{"compound": "platinum monoboride (PtB)", "space_group": "P63/mmc", "method": "DFT (PBE)", "formation energy [eV/atom]": 0.07}
{"compound": "TlAlO2", "space_group": "R32", "system": "(10-11) face", "method": "r2SCAN meta-GGA", "ionisation energy by the slab's functional [eV]": 5.15, "electron affinity by the slab's functional [eV]": 2.17}
{"compound": "LiCd2InTe4", "space_group": "I-42m", "system": "(110) face", "method": "r2SCAN+rVV10", "surface energy [J/m2]": 0.40}
{"compound": "Cr3Si-type Mo3Al", "system": "(100) face, another cut", "method": "DFT (PBE)", "surface energy [J/m2]": 2.80}
{"compound": "NaBe12S12Cl", "space_group": "R3", "method": "r2SCAN meta-GGA", "formation energy [eV/atom]": -1.19}
{"compound": "Ti2Pd2In", "space_group": "P4/mbm", "method": "DFT (PBE)", "calculated band gap [eV]": 0.00}
{"compound": "SrCCl", "space_group": "C2/m", "method": "HSE06 hybrid DFT", "calculated band gap [eV]": 5.07}
{"compound": "KMo2As2", "space_group": "I4/mmm", "system": "no spin", "method": "r2SCAN+rVV10", "density [g/cm³]": 5.79, "cohesive energy [eV/atom]": 4.18, "states at Fermi level [per eV per atom]": 0.139}
{"compound": "CoBe", "space_group": "Pm-3m", "system": "(110) surface", "method": "DFT (PBE)", "surface energy [J/m2]": 2.74}
{"compound": "Ba2CuO2I", "space_group": "R-3m", "system": "(10-14) face", "method": "r2SCAN+rVV10", "surface energy [J/m2]": 0.45}
{"compound": "type-B NiSi2/Si interface at a doping concentration of 3 × 10²⁰ cm⁻³", "method": "DFT (PBE)", "work of separation [J/m²]": 2.28}
{"compound": "IrGaSn", "space_group": "P4/nmm", "method": "r2SCAN meta-GGA", "density [g/cm³]": 10.97, "energy above competing phases [meV/atom]": 105, "cohesive energy [eV/atom]": 4.70, "states at Fermi level [per eV per atom]": 0.54}